At the GGA-PBEsol level, Au₂Pb₅ [R3̄m, No. 166] (at 1 GPa) shows an atomic volume of 28 Å³ per atom.
According to GGA-PBEsol, FeRuO4 [Imm2] has an atomic volume of 9 Å³ per atom.
According to GGA-PBEsol, SrAuGa₆ [P4/mmm, No. 123] has a heat of formation of -0.4 eV atom⁻¹.
According to DFT-LDA, BaAlInPo4 [P422] has a computed electronic band gap of 0.6 eV.
At the r²SCAN level, BaV₂O₅ [C2/m, No. 12] shows a magnetic moment of 0.2 Bohr magnetons per atom.
According to MACE-MPA-0 (machine-learned potential), Y₅OSe₄ [I4/m, No. 87] (remark: without LO-TO splitting) has a highest-frequency Γ mode without LO–TO splitting of 196 cm^-1.
According to HSE, Ca₅Bi₂O₂ [P4/mmm, No. 123] (+3.6% biaxial strain in the (001) plane) has an out-of-plane strain normal to (001) of -1.507 %.
According to rev-vdW-DF2, CO2 [Pa-3] (at 1 GPa) (remark: doubtful) has a mh* (harmonic average over directions) of 4.010 m_0.
At the SevenNet-0 (machine-learned potential) level, Ba₂CaNbO₆ [C2/m, No. 12] shows a heat of formation of -2.7 eV atom⁻¹.
At the HSE level, LaYScAlO₆ [R3, No. 146] shows a computed electronic band gap of 6.3 eV.
According to r²SCAN, Zr₄Co₃NiSi₄ [I4̄2m, No. 121] (+1% biaxial strain in the (001) plane) has a magnetic moment of 0.2 Bohr magnetons per atom.
At the r²SCAN+rVV10 level, p-chloranil (C₆Cl₄O₂) (at 1.5 GPa) shows a mh* (harmonic average over directions) of 1.922 m_0.
At the HSE level, Ga₂Al₃AsSb₄ [Cm, No. 8] (+2% uniaxial strain along [010]) shows a computed min. direct gap of 1.048 eV, a ΔE vs. the undeformed cell of 3.369 meV/atom and an axial stress under uniaxial loading (tensile positive) of 1.754 GPa.
According to WC, PtIrGeSi [Pm, No. 6] (remark: doubtful: it includes the strain energy of another functional's geometry) has a heat of formation of -0.6 eV atom⁻¹.
At the DFT-LDA level, VNb₂CN₂ [P3̄m1, No. 164] (on the lattice of TaNb2CN2) shows a magnetic moment of 0.0 Bohr magnetons per atom.
According to LAK, CoNiAs [P4/nmm, No. 129] (remark: doubtful: it includes the strain energy of another functional's geometry) has a heat of formation of 0.0 eV atom⁻¹.